Calculations on an O atom (bonded to 2 In and 1 Ga; to 3 In and 1 Zn without the defect; 2.13 Å from the defect) at an O vacancy (charge +2; the missing O was bonded to 3 In and 1 Ga; nearest metals In at 1.7 Å, Ga at 2.5 Å, In at 2.5 Å, In at 2.6 Å and Zn at 3.0 Å) in amorphous InGaZnO4 of low density (5.53 g/cm³) with r²SCAN (remark: not checked against measurements; a learned potential made the glass; includes a lasting rearrangement of the glass; without the cell's charged background, about 0.2 eV higher per unit of positive charge; with the core hole its sign may differ) yield an initial-state O 1s binding-energy shift (relative to its element's mean in the defect-free film) of -0.01 eV and an initial-state O 1s binding-energy shift (relative to the same atom without the defect) of 0.33 eV.
Calculations on an O atom (bonded to 2 Ga and 1 Zn; 2.76 Å from the defect) at interstitial H (charge +1; as a hydroxyl; nearest metals Ga at 2.4 Å, Zn at 2.4 Å, Ga at 2.6 Å, Ga at 3.1 Å and Ga at 3.2 Å) in a-GaZnO (Ga:Zn = 5:1) with r²SCAN (remark: not checked against measurements; a learned potential made the glass; without the cell's charged background, about 0.2 eV higher per unit of positive charge; with the core hole its sign may differ) yield an initial-state O 1s binding-energy shift (relative to its element's mean in the defect-free film) of 0.15 eV and an initial-state O 1s binding-energy shift (relative to the same atom without the defect) of 0.31 eV.
Calculations on an O atom (bonded to 2 In and 2 Ga; 3.70 Å from the defect) at interstitial H (charge -1; as H on metal; nearest metals Ga at 1.8 Å, In at 2.0 Å, In at 2.7 Å, In at 3.1 Å and In at 3.4 Å) in a-InGaO (In:Ga = 1:1) with r²SCAN (remark: not checked against measurements; a learned potential made the glass; usually not the lowest form at this charge; includes a lasting rearrangement of the glass; without the cell's charged background, about 0.2 eV higher per unit of positive charge; with the core hole its sign may differ) yield an initial-state O 1s binding-energy shift (relative to its element's mean in the defect-free film) of 0.03 eV and an initial-state O 1s binding-energy shift (relative to the same atom without the defect) of -0.07 eV.
Calculations on an O atom (bonded to 3 In and 1 Ga; 3.42 Å from the defect) at an O vacancy (charge 0; the missing O was bonded to 1 In and 2 Ga; nearest metals Ga at 2.0 Å, In at 2.1 Å, Ga at 2.3 Å, In at 2.4 Å and In at 3.2 Å) in amorphous In-Ga oxide (In:Ga = 2:1) with r²SCAN (remark: not checked against measurements; a learned potential made the glass; with the core hole its sign may differ) yield an initial-state O 1s binding-energy shift (relative to its element's mean in the defect-free film) of 0.20 eV and an initial-state O 1s binding-energy shift (relative to the same atom without the defect) of 0.08 eV.